PBE0-D3(BJ) predicts that gaseous Te(SMe)2 has a d(Te-S), centre to ligand of 2.368 Å, a q(Te) of the central atom, IAO of 0.28 e and a QTAIM charge on the central Te of 0.52 e.
ωB97X-D3(BJ) gives gaseous TeS2 (name: tellurium disulfide) a center–ligand internuclear distance R(Te–S) of 2.207 Å and a θ_S-Te-S of 111 °.